Calculated properties

At the level of a mean-field microkinetic model on rev-vdW-DF2 (worse than guessing on published processes), thermal ALD of Mo5Si3 on Si-terminated Mo5Si3(110) from MoO2Cl2, then SiH3CH3 (doses: 10 Pa for 2 s then 100 Pa for 10 s, with 5 s purges) (remark: this model missed its lab check; some by-products' volatility is assumed; saturation is unsure, as dense layers rebuild the surface; no growth of Mo5Si3, with solid SiO2 favoured; that may be false, as this functional puts deposition too far uphill) shows a net growth per cycle (GPC) of Mo at 300 °C of 0.00 atoms/nm², a net growth per cycle (GPC) of Si at 300 °C of 0.00 atoms/nm², a net growth per cycle (GPC) of Mo at 400 °C of 0.00 atoms/nm² and a net growth per cycle (GPC) of Si at 400 °C of 0.00 atoms/nm².

At the level of a mean-field microkinetic model on r²SCAN+rVV10//rev-vdW-DF2 (worse than guessing on published processes), thermal ALD of MoSi2 on Si-terminated hexagonal MoSi2(10-11) from Mo(PF3)6, then Si2H6 (doses: 10 Pa for 2 s then 100 Pa for 10 s, with 5 s purges) (remark: this model missed its lab check; no growth of MoSi2; that may be false, as this functional puts deposition too far uphill) shows a net growth per cycle (GPC) of Mo at 400 °C of 0.00 atoms/nm² and a net growth per cycle (GPC) of Si at 400 °C of 0.00 atoms/nm².

At the level of a mean-field microkinetic model on RPBE//rev-vdW-DF2 (worse than guessing on published processes), thermal ALD of Mo on Mo(110) using sequential pulses of Cp2MoH2, HI and H₂ (doses: 10 Pa for 2 s then 100 Pa for 10 s then 100 Pa for 10 s, with 5 s purges) (remark: this model missed its lab check; the precursor already loosens a ligand as it lands; the model has no sink for the precursor's carbon, so any that stays limits growth; no growth of Mo, with solid C favoured; that may be false, as this functional puts deposition too far uphill) shows a net growth per cycle (GPC) of Mo at 300 °C of 0.0059 atoms/nm² and a net growth per cycle (GPC) of Mo at 400 °C of 0.059 atoms/nm².